We ran DD-PBE0 on HSE06 geometries on Hg on C's site in C [Fd-3m] (charge +1, spin 3/2, about Td symmetry, nucleus: C with 4 C at 1.52 to 1.55 Å, 2.27 Å from the atom with the most spin, mean of 12 alike) and found that its ¹³C isotropic hyperfine parameter a_iso is 10.3 MHz, its dipolar ¹³C hyperfine coupling constant T (A∥ = a_iso + 2T) is 1.71 MHz and its Voronoi spin population of the atom is 0.037 electrons.
We ran r2SCAN on HSE06 geometries on vanadium (V, which isn't a vacancy) on Si's site next to a vacancy of Si in 4H-SiC [P63mc] (4H polytype, charge -1, spin 1, on the hexagonal site of Si and the quasi-cubic site of Si, about Cs symmetry, nucleus: C with 1 V at 1.77 Å and 2 Si at 1.84 Å, 3.41 Å from the atom with the most spin) (remark: in a test radical the isotropic part was over 25% off the all-electron value) and found that its ¹³C isotropic hyperfine parameter a_iso is 4.38 MHz and its dipolar ¹³C hyperfine coupling constant T (A∥ = a_iso + 2T) is 2.28 MHz.